formula & symmetry & case & method & remark & log10 of the solubility in S atoms per host atom (100 °C) & log10 of the solubility in S atoms per host atom (400 °C) & log10 of the solubility in S atoms per host atom (800 °C) \\
\hline
cubic RhAl (rhodium aluminide) & Pm-3m & S at an interstitial site, under 1 bar each of H2S and H2, if no compound forms & r2SCAN+rVV10 on rescaled r2SCAN geometries & not checked against measurements; the small cell strains the interstitial, raising its energy & -81.2 & -46.0 & -29.5 \\
Ni2Al3 & P-3m1 & interstitial S, S takes a site of Ni and pushes that atom out, under 1 bar each of H2S and H2, if no compound forms & RPBE on rescaled r2SCAN geometries & not checked against measurements; the lowest interstitial has a host atom off its site, which may take a high barrier to reach; in the undisturbed crystal it would dissolve less, bind to vacancies more strongly and perhaps move faster & -23.0 & -13.7 & -9.2 \\
tetragonal IrO$_2$ (iridium dioxide) & P4$_2$/mnm & S at an interstitial site, S takes a site of O and pushes that atom out, under 1 bar of S2, if no compound forms & r2SCAN & not checked against measurements & -56.5 & -33.8 & -23.2 \\
cubic Ni (nickel) & Fm-3m & S at a vacancy trap site, ferromagnetic, vacancies in equilibrium, under 1 bar of S2, if no compound forms & PBEsol on rescaled RPBE geometries & not checked against measurements; beyond the dilute limit, so only a formal value & 6.1 & 2.1 & 0.3 \\
tetragonal TiAlN$_2$ & I4$_1$/amd & S at an interstitial site, S takes a site of N and pushes that atom out, under 1 bar each of H2S and H2, if no compound forms & PBEsol on rescaled r2SCAN geometries & not checked against measurements; the small cell strains the interstitial, raising its energy & -85.3 & -48.5 & -31.3 \\